DFT results

At the RPBE//rev-vdW-DF2 level, CH3CHOH adsorbed on Mo(110) precovered with 1.7 C6H6 per nm² (1.75 nm² cell) (remark: the same calculation in rev-vdW-DF2 missed its lab check on clean surfaces; the clean surface's cell may differ in width) shows a ΔΔE_ads vs. clean surface (positive = weaker binding) of 0.50 eV.